1. TlVO2(SO4)·3H2O (space group P21, no. 4): DFT-r2SCAN refractive index for light polarized along the b axis 1.707, refractive index n for polarisation along θ = 9° from z, φ = 0° from x 1.723, refractive index n for polarisation along θ = 81° from z, φ = 180° from x 1.770
2. ordered Sr0.5Ca0.5CrO4 (space group I-4m2, no. 119): DFT-r2SCAN ordinary refractive index 1.774, refractive index for polarisation parallel to the c-axis 1.880
3. Sr3C3Te (space group P-6m2): DFT-r2SCAN ordinary refractive index 2.185, refractive index for polarisation parallel to the c-axis 2.580
4. ZnS (space group P63mc, no. 186): DFT-r2SCAN ordinary refractive index 2.329, refractive index for polarisation parallel to the c-axis 2.331 [experiment: ZnS (wurtzite, P63mc): refractive index 2.33 (single crystal, at 671 nm, in the basal plane, artificial crystals, microscope), refractive index 2.35 (single crystal, at 671 nm, along c, artificial crystals, microscope)]